DFT results

Task: estimate the PBEsol+D3(BJ) result for MgZn4HgO6 (magnesium zinc mercury oxide) (C2) (remark: doubtful: the cell and its end members may not have kept one structure).
Answer: mixing enthalpy with respect to C2/m Mg5HgO6 and C2/m Zn5HgO6 -0.265 meV per atom

Task: estimate the BEEF-vdW result for Mg4ZnHgO6 (C2/m) (remark: doubtful: the cell and its end members may not have kept one structure).
Answer: mixing enthalpy with respect to C2/m Mg5HgO6 and C2/m Zn5HgO6 -3.001 meV per atom

Task: estimate the PBEsol+D3(BJ) result for Mg2Zn3HgO6 (magnesium zinc mercury oxide) (C2) (remark: doubtful: the cell and its end members may not have kept one structure).
Answer: mixing enthalpy with respect to C2/m Mg5HgO6 and C2/m Zn5HgO6 -3.385 meV per atom